Computed values

bare α-quartz SiO2(0001), closed by siloxane bridges, band of the rock of CH3 bonded to Si (mixed with the antisymmetric Si-C stretch of CH3 bonded to Si; the 3rd highest in wavenumber of 3 such; 2 modes per cell) at the reacting site after the step SiMe3(NMe2) → SiMe3* + NMe2*, 1.4 nm² cell | r2SCAN+rVV10 (remark: not checked against measurements; the product may have lower forms) | IR band intensity per simulation cell (electric field along the surface normal) 0.0 km/mol
a-InGaZnO4 surface at a coverage of 6.9 OH/nm², band of the torsion of OH bonded to Ga (one mode per cell) at the reacting site before the step O-ZrCl3* + H2O → O-ZrCl2(OH)* + HCl (earlier: ZrCl4 binds at O-H and loses Cl as HCl), 1.2 nm² cell | r2SCAN+rVV10 (remark: not checked against measurements; one small patch, and a learned potential made the glass; other bonds also changed, which the equation doesn't show) | IR band intensity per simulation cell (electric field along the surface normal) 15 km/mol
bare Ag(111) surface, band of the symmetric C-H stretch of CH3 bonded to Si (3 modes per cell) at the reacting site after the step SiMe3(NMe2) → SiMe3* + NMe2*, 1.2 nm² cell | PBEsol (remark: not checked against measurements; the product may have lower forms) | IR band intensity per simulation cell (electric field along the surface normal) 11 km/mol
bare Rh(111) surface, band of the C-H stretch of CH3 bonded to two Rh (the higher in wavenumber of 2 such; one mode per cell) at the reacting site after the step AlMe3 → AlMe2* + Me*, 1.0 nm² cell | PBEsol (remark: not checked against measurements; the product may have lower forms) | IR band intensity per simulation cell (electric field along the surface normal) 5.7 km/mol
bare Mo(110) surface, band of the symmetric C-H stretch of CH3 bonded to C (one mode per cell) at the reacting site after the step EtSH → SEt* + H* (EtSH dissociates at a bond to H), 1.1 nm² cell | r2SCAN+rVV10 (remark: not checked against measurements; the product may have lower forms) | IR band intensity per simulation cell (electric field along the surface normal) 4.4 km/mol
bare GaN(10-10), band of the symmetric C-H stretch of CH3 bonded to Si (the higher in wavenumber of 2 such; 2 modes per cell) at the reacting site after the step SiMe3(NMe2) → SiMe3* + NMe2*, 1.0 nm² cell | r2SCAN+rVV10 (remark: not checked against measurements; the product may have lower forms) | IR band intensity per simulation cell (electric field along the surface normal) 12 km/mol
otherwise H-covered Si(001)-2×1, band of the rock of SiH3 bonded to Si (2 modes per cell) at the reacting site after the step SiH3CH3(g) → SiH3* + CH3* (at the two atoms of one dimer (bare Si and bare Si)), 2.4 nm² cell | PBEsol (remark: not checked against measurements; the product may have lower forms; rough, from few k-points) | IR intensity per cell summed over both in-plane directions 16 km/mol
bare Au(111) surface, band of the Au-Si stretch of Si bonded to Au and three C (mixed with the skeletal bend at Si bonded to Au and three C; one mode per cell) at the reacting site after the step SiMe3(NMe2) → SiMe3* + NMe2*, 1.2 nm² cell | r2SCAN+rVV10 (remark: not checked against measurements; the real surface's full reconstruction is left out; the product may have lower forms) | IR band intensity per simulation cell (electric field along the surface normal) 10 km/mol
bare Ru(0001) surface, band of the bend of CH bonded to two C and Ru (mixed with the bend of CH bonded to two C; the 2nd highest in wavenumber of 6 such; one mode per cell) at the reacting site before the step C5H5* + H* → CpH (earlier: CpH dissociates at a bond to H), 1.0 nm² cell | r2SCAN+rVV10 (remark: not checked against measurements) | IR band intensity per simulation cell (electric field along the surface normal) 0.0 km/mol
β-Si3N4(0001) (NH2: 6.0 nm⁻², NH: 6.0 nm⁻²), band of the rock of NH2 bonded to Si (one mode per cell) at the reacting site before the step N-HfCl2(NH2)* + NH3 → N-HfCl(NH2)2* + HCl (earlier: HfCl4 binds at N-H and loses Cl as HCl, then NH3 replaces the grafted group's Cl with NH2, releasing HCl), 1.5 nm² cell | rev-vdW-DF2 (remark: not checked against measurements; less sure, as it couples to atoms that were held) | IR band intensity per simulation cell (electric field along the surface normal) 0.1 km/mol
hydroxylated h-La2O3(0001) slab carrying 10.0 OH groups per nm², band of the O-H stretch of OH bonded to three La (the higher in wavenumber of 2 such; 3 modes per cell) at the reacting site before the step O-H* + MoO2Cl2 → O-MoO2Cl* + HCl, 1.2 nm² cell | PBEsol (remark: not checked against measurements; one of several forms of this termination) | IR band intensity per simulation cell (electric field along the surface normal) 26 km/mol
adsorbate-free monoclinic HfO2(-111), band of the rock of CH3 bonded to N (the highest in wavenumber of 3 such; 2 modes per cell) at the reacting site after the step SiMe2(NMe2)2 → SiMe2(NMe2)* + NMe2*, 1.3 nm² cell | rev-vdW-DF2 (remark: not checked against measurements; the product may have lower forms) | IR band intensity per simulation cell (electric field along the surface normal) 21 km/mol
AlN(10-10), with one OH on each top Al and one H on each top N, band of the O-H stretch of hydrogen-bonded OH bonded to Al and Hf (one mode per cell) at the reacting site after the step O-H* + HfCl4 → O-HfCl3* + HCl, 0.9 nm² cell | rev-vdW-DF2 (remark: not checked against measurements; the product may have lower forms) | IR band intensity per simulation cell (electric field along the surface normal) 0.5 km/mol
Ir(111) surface with a (2×2) overlayer of O in fcc hollows at 0.25 ML coverage, band of the bend of CH bonded to two C and Ru (the 2nd highest in wavenumber of 6 such; one mode per cell) at the reacting site after the step RuCp2 → Ru(C5H5)* + C5H5*, 1.0 nm² cell | r2SCAN+rVV10 (remark: not checked against measurements; the product may have lower forms) | IR band intensity per simulation cell (electric field along the surface normal) 0.0 km/mol
bare W(110) surface, band of the symmetric C-H stretch of CH2 bonded to C and Ru (2 modes per cell) at the reacting site after the step Ru(dmbd)(CO)3 → Ru(dmbd)(CO)2* + CO* (dmbd = 2,3-dimethylbutadiene), 1.1 nm² cell | PBEsol (remark: not checked against measurements; the product may have lower forms) | IR band intensity per simulation cell (electric field along the surface normal) 4.7 km/mol